Calculations on FeNi6Cu (P4/mmm, #123) with HSE yield a DOS within ~0.2 eV of E_F of 0.191 states/eV per atom, a spin polarization near E_F of -9.79 % and a maximum site-projected spin moment of 3.512 Bohr magnetons.